Within PBEsol on HSE06 geometries, O_{i}-Al_{Ga} in InGaZnO4 in #10 (Ga and Zn ordered in rows, charge +1, spin 1/2, about Cs symmetry, nucleus: In with 6 O at 2.16 to 2.24 Å, 4.62 Å from the atom with the most spin) is found to have a CQ(¹¹⁵In) of 180 MHz and an atomic spin population (Voronoi partitioning) of -0.001 electrons.
Within DFT-HSE06, Cr_{In} in c-In2O3 (charge +1, spin 1, on the In site with 6 O at a mean 2.19 Å, about C2 symmetry, nucleus: In with 6 O at 2.12 to 2.32 Å, 3.82 Å from the atom with the most spin, mean of 2 alike) is found to have a CQ(¹¹⁵In) of 210 MHz, an electric field gradient asymmetry parameter of 0.53, an atomic spin population (Voronoi partitioning) of 0.002 electrons, a s-orbital spin population in the atom's PAW sphere of 0.001 electrons and a p-orbital spin population in the atom's PAW sphere of 0.001 electrons.